Simulation summary

Crystal	Symmetry	Case	Method	Result
TiNi₄	R3̄m	-	r2SCAN meta-GGA	density of states within about 0.2 eV of the Fermi level 1.211 states/eV per atom; spin polarisation near the Fermi level -50.43 %; shear modulus (Hill average) 61.42 GPa; Young's modulus (Hill average) 165.3 GPa; elastic constant C11 277.1 GPa; elastic constant C12 115.1 GPa
Mg2Au3Ag4	C2/m	at 10 GPa	WC	density of states within about 0.2 eV of the Fermi level 0.233 states/eV per atom
Ge2Si2C	Imm2	-1.2% biaxial strain in the (100) plane	GFN1-xTB (tight binding)	density of states within about 0.2 eV of the Fermi level 0.093 states/eV per atom; energy relative to the unstrained cell 2.746 meV/atom; mean in-plane stress, positive in tension -2.120 GPa
Co₂Ge	P6̄2m	-	DFT (PBEsol)	density of states within about 0.2 eV of the Fermi level 1.392 states/eV per atom; spin polarisation near the Fermi level -66.05 %; largest spin moment on one atom 1.038 μB